DFT results

Within r²SCAN-D4//ωB97X-D3(BJ), gaseous Ir(NMe2)3 (name: tris(dimethylamido)iridium) (remark: not checked against measurements) is found to have an ionization energy without geometry relaxation of 6.49 eV, an adiabatic ionization energy of 6.49 eV, an adiabatic EA of -0.09 eV and a negative-ion vertical detachment energy of 0.84 eV.
Within B2GP-PLYP-D3(BJ)//ωB97X-D3(BJ), gaseous SnMe3(SiCl3) (name: trimethyl(trichlorosilyl)tin) (remark: not checked against measurements) is found to have an ionization energy without geometry relaxation of 9.33 eV, an adiabatic ionization energy of 8.53 eV, an adiabatic EA of 0.48 eV and a negative-ion vertical detachment energy of 1.89 eV.
gaseous SiMe3(StBu) (name: (tert-butanethiolato)trimethylsilane) was studied in r²SCAN-D4//ωB97X-D3(BJ) (remark: not checked against measurements), where its ionization energy without geometry relaxation equals 8.16 eV, its adiabatic ionization energy equals 7.91 eV, its adiabatic electron affinity for forming the anion as weakly bound fragments equals 0.31 eV and its vertical detachment energy of the anion (weakly bound fragments) equals 2.65 eV.
gaseous RhMeCl2 (name: dichloro(methyl)rhodium) was studied in B2GP-PLYP-D3(BJ)//ωB97X-D3(BJ) (remark: not checked against measurements; a ground state's spin is unsure), where its ionization energy without geometry relaxation equals 9.47 eV, its adiabatic ionization energy equals 9.24 eV, its electron affinity (vertical) equals 3.24 eV and its adiabatic EA equals 3.38 eV.